{"formula": "Tl3MoO4(HSeO3)·2H2O", "sg": "#1", "xc": "r²SCAN+rVV10", "total magnetic moment per atom [Bohr magnetons per atom]": 0.0}
{"formula": "CaCd2Ge2", "sg": "I4/mmm", "xc": "r2SCAN", "total magnetic moment per atom [Bohr magnetons per atom]": 0.0}
{"formula": "CAs2O5", "sg": "#19", "xc": "r2SCAN", "total magnetic moment per atom [Bohr magnetons per atom]": 0.0}
{"formula": "SnLi2Ge", "sg": "#123", "xc": "r2SCAN", "total magnetic moment per atom [Bohr magnetons per atom]": 0.0}
{"formula": "RbAuH2", "sg": "I4/mcm", "xc": "r²SCAN+rVV10", "total magnetic moment per atom [Bohr magnetons per atom]": 0.0}
{"formula": "MgGeP2", "sg": "#115", "xc": "r2SCAN", "total magnetic moment per atom [Bohr magnetons per atom]": 0.0}
{"formula": "Cd2LaBaGe2", "sg": "#164", "xc": "r2SCAN", "total magnetic moment per atom [Bohr magnetons per atom]": 0.1}
{"formula": "Cu2ZrS3", "sg": "Pmma", "xc": "r2SCAN", "total magnetic moment per atom [Bohr magnetons per atom]": 0.0}
{"formula": "CoErSi2", "sg": "#63", "xc": "r²SCAN+rVV10", "remark": "4f moments left out", "total magnetic moment per atom [Bohr magnetons per atom]": 0.0}
{"formula": "Ba2HfPoO6", "sg": "R-3", "xc": "HSE06", "total magnetic moment per atom [Bohr magnetons per atom]": 0.0}
{"formula": "Li2CuBSb2", "sg": "P-4m2", "xc": "r2SCAN", "total magnetic moment per atom [Bohr magnetons per atom]": 0.0}
{"formula": "cubic perovskite SrSiO3", "xc": "HSE06", "total magnetic moment per atom [Bohr magnetons per atom]": 0.0}
{"formula": "BiBa2", "sg": "#139", "xc": "PBEsol", "total magnetic moment per atom [Bohr magnetons per atom]": 0.0}
{"formula": "PbTm2Se4", "sg": "Pnma", "xc": "r²SCAN+rVV10", "remark": "4f moments left out", "total magnetic moment per atom [Bohr magnetons per atom]": 0.0}
{"formula": "CuRhH", "sg": "#123", "xc": "r2SCAN", "total magnetic moment per atom [Bohr magnetons per atom]": 0.0}
{"formula": "RbB2F7", "sg": "P-421m", "xc": "r²SCAN+rVV10", "total magnetic moment per atom [Bohr magnetons per atom]": 0.0}
{"formula": "D023 InPd3", "xc": "BEEF-vdW", "total magnetic moment per atom [Bohr magnetons per atom]": 0.0}
{"formula": "RbAu", "sg": "Fm-3m", "xc": "r2SCAN", "total magnetic moment per atom [Bohr magnetons per atom]": 0.0}
{"formula": "Li3ScB2O6", "sg": "#2", "xc": "PBEsol", "total magnetic moment per atom [Bohr magnetons per atom]": 0.0}
{"formula": "BaTl4I6", "sg": "#123", "xc": "r²SCAN+rVV10", "total magnetic moment per atom [Bohr magnetons per atom]": 0.0}
{"formula": "RuTc2Ta2Zr", "sg": "#65", "xc": "r2SCAN", "total magnetic moment per atom [Bohr magnetons per atom]": 0.0}
{"formula": "Zn3Te2I2", "sg": "P-4m2", "xc": "r²SCAN+rVV10", "total magnetic moment per atom [Bohr magnetons per atom]": 0.0}
{"formula": "GaBrCl", "sg": "#12", "xc": "r²SCAN+D4", "total magnetic moment per atom [Bohr magnetons per atom]": 0.0}
{"formula": "Li2CsBrCl2", "sg": "#71", "xc": "r²SCAN+rVV10", "total magnetic moment per atom [Bohr magnetons per atom]": 0.0}